Computed values

formula & case & method & remark & result \\
\hline
anatase TiO2 with 3 Hf for Ti in 8 formula units & one quasi-random cell, stress-free, space group P2, the ideal anatase cell's axes a ≤ b, single domain at 0 K and fixed strain & LDA & the same calculation in r2SCAN+rVV10 missed its lab check & dielectric constant along b between fields of ±1 MV/cm 57.3; induced polarization ΔP$_{b}$ at 1 MV/cm (E ∥ b, polarity with the weaker response) 4.69 μC cm⁻²; charged energy density for a b-axis field of 1 MV/cm with the dielectrically stiffer polarity 2.09 J/cm³; induced dipole moment per unit volume at 1 MV/cm along the dielectrically softer sense of b 5.28 μC cm⁻²; W$_{st}$ (1 MV/cm, E ∥ b, softer sense) 2.36 J/cm³ \\
Zr-substituted perovskite BaTiO$_{3}$ (7 Zr on Ti sites per 8 formula units) & single quasirandom supercell, lattice fixed at its zero-stress parameters, R-3 phase, a ≤ b ≤ c in pseudocubic notation, single-domain state at 0 K & LDA & not checked against measurements; functionals disagree on whether it's polar & dielectric constant along a between fields of ±1 MV/cm 93.2; a-axis polarisation induced by a field of 1 MV/cm 8.16 μC cm⁻²; capacitive energy density at an a-axis electric field of 1 MV/cm 3.20 J/cm³ \\
Ruddlesden-Popper Ca3Ti2O7 & (001) film at -2% biaxial strain, space group Cmc21, the ideal Ruddlesden-Popper cell's axes a ≤ b, single domain at 0 K and fixed strain & LDA & the same calculation in r2SCAN+rVV10 missed its lab check; the cell is polar, so this may be a frozen ferroelectric's response & out-of-plane differential permittivity averaged over fields from −1 to +1 MV/cm 28.0; P$_{ind}$ normal to the film (E = 1 MV/cm) 2.39 μC cm⁻²; volumetric energy storage density (ESD) at 1 MV/cm applied across the film thickness 1.20 J/cm³ \\
Ruddlesden-Popper Sr3Ti2O7 with 2 Al for Ti and 1 O vacancy in 2 formula units & lowest arrangement found, stress-free, space group Cmmm, the ideal Ruddlesden-Popper cell's axes a ≤ b, single domain at 0 K and fixed strain & PBEsol & the same calculation in r2SCAN+rVV10 missed its lab check & dielectric constant along b between fields of ±1 MV/cm 26.6; change in polarization along b on applying 1 MV/cm 2.27 μC cm⁻²; energy storage density at 1 MV/cm along b 1.14 J/cm³ \\
Mg/Ta co-substituted rutile TiO$_{2}$ (1 Mg and 2 Ta per 8 f.u., each replacing one Ti) & lowest-energy configuration found, relaxed at zero stress, space group Imm2, ideal rutile axes a ≤ b, single domain, clamped, 0 K & PBEsol & the same calculation in r2SCAN+rVV10 missed its lab check; functionals disagree on how polar it is; the cell is polar, so this may be a frozen ferroelectric's response; undoped rutile TiO2 comes out much too soft & secant permittivity along c between ±1 MV/cm 175; induced polarization along c at 1 MV/cm 15.43 μC cm⁻²; charged energy density for a c-axis field of 1 MV/cm 6.83 J/cm³ \\
perovskite-structured SrTiO$_{3}$ & (001) film clamped to the lattice of SrRuO3, space group Cc, pseudocubic axes a ≤ b, single domain at 0 K and fixed strain & r2SCAN+rVV10 with PBEsol's Born charges and ε∞ & this method missed its lab check; functionals disagree on how polar it is; the cell is polar, so this may be a frozen ferroelectric's response; its symmetry isn't settled; omits the quantum motion that keeps real SrTiO3 non-polar & out-of-plane differential permittivity averaged over fields from −1 to +1 MV/cm 209; out-of-plane ΔP at 1 MV/cm (stiffer polarity) 16.04 μC cm⁻²; electrostatic energy density stored at 1 MV/cm in the dielectrically stiffer direction along the film normal 5.47 J/cm³ \\
perovskite-structured SrTiO$_{3}$ & (001) film clamped to the lattice of CaRuO3, space group I4cm, pseudocubic axes a ≤ b, single domain at 0 K and fixed strain & r2SCAN+rVV10 with PBEsol's Born charges and ε∞ & this method missed its lab check; the cell is polar, so this may be a frozen ferroelectric's response; omits the quantum motion that keeps real SrTiO3 non-polar & out-of-plane differential permittivity averaged over fields from −1 to +1 MV/cm 60.3; out-of-plane ΔP at 1 MV/cm (stiffer polarity) 4.21 μC cm⁻²; electrostatic energy density stored at 1 MV/cm in the dielectrically stiffer direction along the film normal 2.04 J/cm³ \\
rutile TiO2 with 2 Al for Ti and 1 O vacancy in 16 formula units & lowest arrangement found, (101) film at +1% biaxial strain, space group P1, the ideal rutile cell's axes, single domain at 0 K and fixed strain & PBEsol & the same calculation in r2SCAN+rVV10 missed its lab check; the rutile cell can't hold a distortion that may lower it; for one orientation of the dopants; seems to include a switch that may be irreversible; the cell is polar, so this may be a frozen ferroelectric's response; undoped rutile TiO2 comes out much too soft & out-of-plane differential permittivity averaged over fields from −1 to +1 MV/cm 243; out-of-plane ΔP at 1 MV/cm (stiffer polarity) 9.24 μC cm⁻²; electrostatic energy density stored at 1 MV/cm in the dielectrically stiffer direction along the film normal 4.06 J/cm³ \\
anatase (TiO$_{2}$)_8 containing 1 substitutional Sn at Ti positions & +2% biaxially strained (001) film, P-42m structure, axes as in the parent anatase cell, a ≤ b, single-domain fixed-strain response at 0 K & LDA & the same calculation in r2SCAN+rVV10 missed its lab check; functionals disagree on whether it's polar & out-of-plane differential permittivity averaged over fields from −1 to +1 MV/cm 23.4; P$_{ind}$ normal to the film (E = 1 MV/cm) 1.98 μC cm⁻²; volumetric energy storage density (ESD) at 1 MV/cm applied across the film thickness 0.99 J/cm³ \\
perovskite BaTiO3 with 1 Al for Ti and 1 F for O in 8 formula units & lowest arrangement found, stress-free, space group Cm, pseudocubic axes a ≤ b ≤ c, single domain at 0 K and fixed strain & PBEsol & the same calculation in r2SCAN+rVV10 missed its lab check; seems to include a switch that may be irreversible; the cell is polar, so this may be a frozen ferroelectric's response & dielectric constant along b between fields of ±1 MV/cm 169; induced polarization ΔP$_{b}$ at 1 MV/cm (E ∥ b, polarity with the weaker response) 7.59 μC cm⁻²; charged energy density for a b-axis field of 1 MV/cm with the dielectrically stiffer polarity 3.19 J/cm³; induced dipole moment per unit volume at 1 MV/cm along the dielectrically softer sense of b 22.25 μC cm⁻²; W$_{st}$ (1 MV/cm, E ∥ b, softer sense) 3.71 J/cm³ \\
Ruddlesden-Popper Sr$_{4}$Ti$_{3}$O$_{10}$ with Ti-site Zr substitution (x = 1/2 per formula unit) & stress-free, space group C2/m, the ideal Ruddlesden-Popper cell's axes a ≤ b, single domain at 0 K and fixed strain & PBEsol & the same calculation in r2SCAN+rVV10 missed its lab check & dielectric constant along b between fields of ±1 MV/cm 140; change in polarization along b on applying 1 MV/cm 12.30 μC cm⁻²; energy storage density at 1 MV/cm along b 4.79 J/cm³ \\
anatase (TiO$_{2}$)_8 containing 1 substitutional Zr at Ti positions & (101) film at +2% biaxial strain, space group P1, the ideal anatase cell's axes, single domain at 0 K and fixed strain & PBEsol & the same calculation in r2SCAN+rVV10 missed its lab check; the cell is polar, so this may be a frozen ferroelectric's response & out-of-plane differential permittivity averaged over fields from −1 to +1 MV/cm 56.9; out-of-plane ΔP at 1 MV/cm (stiffer polarity) 4.87 μC cm⁻²; electrostatic energy density stored at 1 MV/cm in the dielectrically stiffer direction along the film normal 2.38 J/cm³ \\
Zr-doped rutile TiO$_{2}$ (1 Zr replacing Ti in 8 formula units) & commensurately strained (101) thin film on SnO$_{2}$, film space group P1, ideal rutile frame, monodomain, mechanically clamped (constant strain), 0 K & LDA & the same calculation in r2SCAN+rVV10 missed its lab check; for one orientation of the dopants; the cell is polar, so this may be a frozen ferroelectric's response; undoped rutile TiO2 comes out much too soft & out-of-plane differential permittivity averaged over fields from −1 to +1 MV/cm 132; out-of-plane ΔP at 1 MV/cm (stiffer polarity) 11.37 μC cm⁻²; electrostatic energy density stored at 1 MV/cm in the dielectrically stiffer direction along the film normal 5.63 J/cm³ \\
rutile TiO2 with 4 Ce for Ti in 8 formula units & one quasi-random cell, stress-free, space group P1, the ideal rutile cell's axes a ≤ b, single domain at 0 K and fixed strain & LDA & the same calculation in r2SCAN+rVV10 missed its lab check; the rutile cell is partly reconstructed; the cell is polar, so this may be a frozen ferroelectric's response; undoped rutile TiO2 comes out much too soft & secant permittivity along c between ±1 MV/cm 38.2; P(1 MV/cm) − P(0) along c in the stiffer sense 3.27 μC cm⁻²; stored energy density U for a 1 MV/cm field in the less polarizable sense of the c axis 1.63 J/cm³; dielectric polarization induced by a c-axis bias of 1 MV/cm of the softer polarity 3.32 μC cm⁻²; dielectric energy storage density at 1 MV/cm along the more polarizable of the +c and −c directions 1.66 J/cm³ \\
TiO$_{2}$ anatase & -2% biaxially strained (112) film, C2/c structure, axes as in the parent anatase cell, a ≤ b, single-domain fixed-strain response at 0 K & PBEsol & the same calculation in r2SCAN+rVV10 missed its lab check & out-of-plane differential permittivity averaged over fields from −1 to +1 MV/cm 59.5; P$_{ind}$ normal to the film (E = 1 MV/cm) 5.18 μC cm⁻²; volumetric energy storage density (ESD) at 1 MV/cm applied across the film thickness 2.58 J/cm³ \\
rutile TiO$_{2}$ with 1 Ti replaced by Al and 1 O by F in a supercell of 8 formula units & (101) film with in-plane lattice fixed to IrO$_{2}$, most favorable arrangement found, P1 symmetry, in the ideal rutile frame, one domain, fixed-cell response at 0 K & PBEsol & the same calculation in r2SCAN+rVV10 missed its lab check; for one orientation of the dopants; undoped rutile TiO2 comes out much too soft & out-of-plane differential permittivity averaged over fields from −1 to +1 MV/cm 115; out-of-plane ΔP at 1 MV/cm (stiffer polarity) 9.99 μC cm⁻²; electrostatic energy density stored at 1 MV/cm in the dielectrically stiffer direction along the film normal 4.77 J/cm³ \\
rutile-type TiO$_{2}$ with 2 substitutional Al on the Ti sublattice and 1 vacancy on the O sublattice per 16-formula-unit cell & lowest arrangement found, (110) film strained 50% of the way to the lattice of RuO2, space group Cm, the ideal rutile cell's axes a ≤ b, single domain at 0 K and fixed strain & PBEsol & the same calculation in r2SCAN+rVV10 missed its lab check; the rutile cell can't hold a distortion that may lower it; for one orientation of the dopants; the cell is polar, so this may be a frozen ferroelectric's response; undoped rutile TiO2 comes out much too soft & out-of-plane differential permittivity averaged over fields from −1 to +1 MV/cm 87.1; out-of-plane ΔP at 1 MV/cm (stiffer polarity) 7.37 μC cm⁻²; electrostatic energy density stored at 1 MV/cm in the dielectrically stiffer direction along the film normal 3.63 J/cm³ \\
8-formula-unit anatase TiO$_{2}$ cell containing 1 substitutional Zn_Ti and 2 interstitial H_i & stress-free P1 cell, most stable atomic arrangement found, axes from the ideal anatase lattice (a ≤ b), evaluated for a single domain at 0 K with strain clamped & PBEsol & the same calculation in r2SCAN+rVV10 missed its lab check & dielectric constant along a between fields of ±1 MV/cm 64.4; polarization change ΔP along a under 1 MV/cm applied in the dielectrically stiffer sense 5.55 μC cm⁻²; stored energy density at 1 MV/cm along a (stiffer field polarity) 2.62 J/cm³; electric-field-induced polarisation at 1 MV/cm along the softer of the ±a directions 5.67 μC cm⁻²; energy stored per unit volume at 1 MV/cm along a, in the more easily polarised sense 2.68 J/cm³ \\
TiO$_{2}$:Gd,H (rutile, 1 Gd_Ti + 1 H_i in 8 f.u.) & energetically most favorable arrangement found, no external stress, P1 space group, axes of the rutile parent cell with a ≤ b, single-domain fixed-cell response at 0 K & r2SCAN+rVV10 with PBEsol's Born charges and ε∞ & this method missed its lab check; the cell is polar, so this may be a frozen ferroelectric's response; undoped rutile TiO2 comes out much too soft & secant permittivity along c between ±1 MV/cm 66.6; P(1 MV/cm) − P(0) along c in the stiffer sense 5.66 μC cm⁻²; stored energy density U for a 1 MV/cm field in the less polarizable sense of the c axis 2.78 J/cm³; dielectric polarization induced by a c-axis bias of 1 MV/cm of the softer polarity 5.95 μC cm⁻²; dielectric energy storage density at 1 MV/cm along the more polarizable of the +c and −c directions 3.00 J/cm³ \\
TiO$_{2}$:Mg,H (rutile, 1 Mg_Ti + 2 H_i in 16 f.u.) & energetically most favorable arrangement found, no external stress, P1 space group, axes of the rutile parent cell with a ≤ b, single-domain fixed-cell response at 0 K & PBEsol & the same calculation in r2SCAN+rVV10 missed its lab check; the rutile cell can't hold a distortion that may lower it; functionals disagree on whether it's polar; the cell is polar, so this may be a frozen ferroelectric's response; undoped rutile TiO2 comes out much too soft & secant permittivity along c between ±1 MV/cm 270; P(1 MV/cm) − P(0) along c in the stiffer sense 21.12 μC cm⁻²; stored energy density U for a 1 MV/cm field in the less polarizable sense of the c axis 8.84 J/cm³; dielectric polarization induced by a c-axis bias of 1 MV/cm of the softer polarity 26.45 μC cm⁻²; dielectric energy storage density at 1 MV/cm along the more polarizable of the +c and −c directions 9.02 J/cm³ \\
perovskite-structured KTaO$_{3}$ & (001) film at +2% biaxial strain, space group Amm2, pseudocubic axes a ≤ b, single domain at 0 K and fixed strain & r2SCAN+rVV10 with PBEsol's Born charges and ε∞ & this method missed its lab check; the cell is polar, so this may be a frozen ferroelectric's response; the soft mode is very sensitive to the pseudopotentials & out-of-plane differential permittivity averaged over fields from −1 to +1 MV/cm 49.1; P$_{ind}$ normal to the film (E = 1 MV/cm) 4.26 μC cm⁻²; volumetric energy storage density (ESD) at 1 MV/cm applied across the film thickness 2.11 J/cm³ \\
anatase TiO$_{2}$ supercell of 12 formula units with 2 Ti replaced by Bi and 1 O vacancy & stress-free P1 cell, most stable atomic arrangement found, axes from the ideal anatase lattice (a ≤ b), evaluated for a single domain at 0 K with strain clamped & LDA & the same calculation in r2SCAN+rVV10 missed its lab check; the anatase cell is partly reconstructed & dielectric constant along b between fields of ±1 MV/cm 29.7; induced polarization ΔP$_{b}$ at 1 MV/cm (E ∥ b, polarity with the weaker response) 2.48 μC cm⁻²; charged energy density for a b-axis field of 1 MV/cm with the dielectrically stiffer polarity 1.23 J/cm³; induced dipole moment per unit volume at 1 MV/cm along the dielectrically softer sense of b 2.61 μC cm⁻²; W$_{st}$ (1 MV/cm, E ∥ b, softer sense) 1.31 J/cm³ \\
Sr- and O-deficient SrHfO$_{3}$ perovskite (1 V_Sr and 1 V_O in 8 formula units) & most stable configuration found, fully relaxed, Pm symmetry, pseudocubic a ≤ b ≤ c, clamped single-domain values at 0 K & r2SCAN+rVV10 with PBEsol's Born charges and ε∞ & not checked against measurements & secant permittivity along c between ±1 MV/cm 24.2; induced polarization along c at 1 MV/cm 2.06 μC cm⁻²; charged energy density for a c-axis field of 1 MV/cm 1.02 J/cm³ \\
anatase TiO2 with 1 Pb for Ti and 2 interstitial H in 8 formula units & lowest arrangement found, stress-free, space group P2, the ideal anatase cell's axes a ≤ b, single domain at 0 K and fixed strain & LDA & the same calculation in r2SCAN+rVV10 missed its lab check & dielectric constant along b between fields of ±1 MV/cm 34.5; induced polarization ΔP$_{b}$ at 1 MV/cm (E ∥ b, polarity with the weaker response) 2.94 μC cm⁻²; charged energy density for a b-axis field of 1 MV/cm with the dielectrically stiffer polarity 1.46 J/cm³; induced dipole moment per unit volume at 1 MV/cm along the dielectrically softer sense of b 2.99 μC cm⁻²; W$_{st}$ (1 MV/cm, E ∥ b, softer sense) 1.50 J/cm³ \\
perovskite-structured SrSnO$_{3}$ & single-domain (111) film, -2% epitaxial strain, P21/c phase, pseudocubic setting a ≤ b ≤ c, T = 0 K, fixed strain & LDA & not checked against measurements & out-of-plane differential permittivity averaged over fields from −1 to +1 MV/cm 15.7; P$_{ind}$ normal to the film (E = 1 MV/cm) 1.30 μC cm⁻²; volumetric energy storage density (ESD) at 1 MV/cm applied across the film thickness 0.65 J/cm³ \\
rutile-based superlattice of TiO$_{2}$ and GeO$_{2}$ layered parallel to the (001) plane & cation planes per layer: 2/1, stress-free, SG P21/c, axes: ideal rutile with a ≤ b, single domain, const. strain, T = 0 K & LDA & the same calculation in r2SCAN+rVV10 missed its lab check; its symmetry isn't settled; undoped rutile TiO2 comes out much too soft & secant permittivity along the layer normal between ±1 MV/cm 54.7; induced polarization P$_{ind}$ (1 MV/cm, E ⊥ layers) 4.76 μC cm⁻²; stored energy density ∫E dP from 0 to 1 MV/cm normal to the layers 2.36 J/cm³ \\
superlattice of alternating (001) layers of anatase TiO$_{2}$ and ZrO$_{2}$ & 3 and 1 cation planes in turn, stress-free, space group C2, the ideal anatase cell's axes a ≤ b, single domain at 0 K and fixed strain & PBEsol & the same calculation in r2SCAN+rVV10 missed its lab check; the cell is polar, so this may be a frozen ferroelectric's response & secant permittivity along the layer normal between ±1 MV/cm 25.2; induced polarization P$_{ind}$ (1 MV/cm, E ⊥ layers) 2.14 μC cm⁻²; stored energy density ∫E dP from 0 to 1 MV/cm normal to the layers 1.08 J/cm³ \\
rutile TiO$_{2}$ with 4 La_Ti and 2 V_O per 8-f.u. cell & lowest arrangement found, stress-free, space group Cc, the ideal rutile cell's axes a ≤ b, single domain at 0 K and fixed strain & PBEsol & the same calculation in r2SCAN+rVV10 missed its lab check; the rutile cell is probably only metastable; the rutile cell is partly reconstructed; undoped rutile TiO2 comes out much too soft & secant permittivity along c between ±1 MV/cm 25.3; P(1 MV/cm) − P(0) along c in the stiffer sense 2.14 μC cm⁻²; stored energy density U for a 1 MV/cm field in the less polarizable sense of the c axis 1.07 J/cm³; dielectric polarization induced by a c-axis bias of 1 MV/cm of the softer polarity 2.16 μC cm⁻²; dielectric energy storage density at 1 MV/cm along the more polarizable of the +c and −c directions 1.08 J/cm³ \\
superlattice of alternating (001) layers of anatase TiO$_{2}$ and HfO$_{2}$ & 3 and 1 cation planes in turn, stress-free, space group P-421m, the ideal anatase cell's axes a ≤ b, single domain at 0 K and fixed strain & LDA & the same calculation in r2SCAN+rVV10 missed its lab check; functionals disagree on whether it's polar & secant permittivity along the layer normal between ±1 MV/cm 19.6; induced polarization P$_{ind}$ (1 MV/cm, E ⊥ layers) 1.65 μC cm⁻²; stored energy density ∫E dP from 0 to 1 MV/cm normal to the layers 0.82 J/cm³ \\
Mg/Ta co-substituted rutile TiO$_{2}$ (1 Mg and 2 Ta per 16 f.u., each replacing one Ti) & lowest-energy config. found, zero-stress cell, s.g. Cm, ideal-rutile axes a ≤ b, monodomain, const. strain, 0 K & LDA & the same calculation in r2SCAN+rVV10 missed its lab check; the rutile cell can't hold a distortion that may lower it; functionals disagree on how polar it is; the cell is polar, so this may be a frozen ferroelectric's response; undoped rutile TiO2 comes out much too soft & secant permittivity along c between ±1 MV/cm 225; P(1 MV/cm) − P(0) along c in the stiffer sense 17.70 μC cm⁻²; stored energy density U for a 1 MV/cm field in the less polarizable sense of the c axis 7.24 J/cm³; dielectric polarization induced by a c-axis bias of 1 MV/cm of the softer polarity 22.02 μC cm⁻²; dielectric energy storage density at 1 MV/cm along the more polarizable of the +c and −c directions 9.03 J/cm³ \\
(001)-oriented rock-salt MgO/CaO superlattice & 1 and 1 cation planes in turn, stress-free, space group P4/mmm, pseudocubic axes a ≤ b, single domain at 0 K and fixed strain & LDA & not checked against measurements; r2SCAN+rVV10 misses the rise in permittivity seen in real (Be,Mg)O films & secant permittivity along the layer normal between ±1 MV/cm 35.5; induced polarization P$_{ind}$ (1 MV/cm, E ⊥ layers) 3.06 μC cm⁻²; stored energy density ∫E dP from 0 to 1 MV/cm normal to the layers 1.50 J/cm³ \\
perovskite-structured LaLuO$_{3}$ & single-domain P21/m film, (001) orientation, biaxial strain of -3%, a ≤ b in pseudocubic notation, fixed cell at 0 K & LDA & not checked against measurements & out-of-plane differential permittivity averaged over fields from −1 to +1 MV/cm 35.5; P$_{ind}$ normal to the film (E = 1 MV/cm) 3.05 μC cm⁻²; volumetric energy storage density (ESD) at 1 MV/cm applied across the film thickness 1.54 J/cm³ \\